Simulation summary

cristobalite-like GeSe2(110) (I-42d, No. 122), film thickness 10.2 Å by PBEsol -> electron affinity 4.69 eV
ordered InTe0.25Se0.25S0.5 (Pm, No. 6), two-dimensional (2D) nanosheet, N = 2 layers by r2SCAN+D3(BJ) (remark: doubtful) -> electron affinity 4.14 eV
AlGaPAs (Pmc21), (010) surface, 20.4 Å film by PBEsol+D3 -> electron affinity 4.22 eV
sinoite (Si2N2O), (110) face, film thickness 14.2 Å by PBE -> electron affinity 3.04 eV